DFT (r2SCAN) predicts that a Ge-on-Mg substitution in normal spinel magnesium aluminium oxide has a distance from the Ge atom to its nearest neighbour, O (charge +2) of 1.78 Å and a displacement of the Ge atom from the lattice site (charge +2) of 0.00 Å. DFT (r2SCAN) gives Si on Ga's site in beta-Ga2O3 [C2/m] (charge +1, at a 4-fold site of Ga, Cs symmetry, local vibrational mode: the 3rd highest of 4) (remark: may lie within the host's longitudinal optical band) a share of the mode's kinetic energy (on the defect's Si) of 0.31, a share of the mode's kinetic energy (on an O 1.65 Å from the defect's Si, the higher in share of 2 such) of 0.25, a share of the mode's kinetic energy (on an O 1.65 Å from the defect's Si, the lower in share of 2 such) of 0.22 and a share of the mode's kinetic energy (on an O 1.66 Å from the defect's Si) of 0.08. transition-state theory on ωB97M(2)//PBE0-D3(BJ) gives the gas-phase reaction SiMe3(tBu) → SiHMe3 + Me2C=CH2 (remark: not checked against measurements) a log10 of the high-pressure rate constant in s⁻¹ (200 °C) of -29.0, a log10 of the high-pressure rate constant in s⁻¹ (300 °C) of -21.6 and a log10 of the high-pressure rate constant in s⁻¹ (400 °C) of -16.4. DFT (r2SCAN) predicts that an H atom (neighbours In at 1.81 Å (which has 3 O), In at 1.92 Å (5 O); nearest O at 2.71 and 2.78 Å) at an O vacancy holding two H (charge 0; as two H on metals; the missing O was bonded to 2 In and 1 Zn; nearest metals In at 2.0 Å, In at 2.1 Å, Zn at 2.2 Å, Ga at 2.9 Å and Zn at 3.3 Å) in amorphous InGaZnO4 (cooled at 3 K/ps) (remark: such values missed their lab check, which had only other elements; a learned potential made the glass) has a quadrupole coupling C_Q of ²H of 0.074 MHz and a field-gradient asymmetry η of 0.10. rev-vdW-DF2 gives dissociation of adsorbed AlBr2Cl into AlBrCl* and Br* on Al-terminated Al3Ti(110) (remark: this method puts whole depositions too far uphill) a reaction energy (each species adsorbed separately) of 0.10 eV. r²SCAN+rVV10 gives single Ta atom on freestanding pristine monolayer GaS (at the transition state for passing through) a deformation energy of the sheet of 5.37 eV. hybrid DFT (HSE06) gives a N-on-O substitution adjacent to a C-on-Al substitution in α-aluminum(III) oxide (in its lowest form at each charge) (remark: not checked against measurements) a transition level above valence band (0/-2) of 5.42 eV, a pressure coefficient of the transition level's height above the valence band (0/-2) of 31 meV/GPa and a pressure coefficient of the transition level's depth below the conduction band (0/-2) of 20 meV/GPa. transition-state theory with Eckart tunneling on r²SCAN-D4//ωB97X-D3(BJ) predicts that the gas-phase reaction SiCl(CH3)3 + Si(OH)(OSiH3)3 → Si(CH3)3(OSi(OSiH3)3) + HCl (second reactant: a molecular model of a lone silanol; surface modeled: silica) (remark: not checked against measurements) has a log10 of the rate constant in cm³ molecule⁻¹ s⁻¹ (100 °C, high-pressure limit) of -30.9, a log10 of the rate constant in cm³ molecule⁻¹ s⁻¹ (200 °C, high-pressure limit) of -27.9, a log10 of the rate constant in cm³ molecule⁻¹ s⁻¹ (300 °C, high-pressure limit) of -25.9 and a log10 of the rate constant in cm³ molecule⁻¹ s⁻¹ (400 °C, high-pressure limit) of -24.5.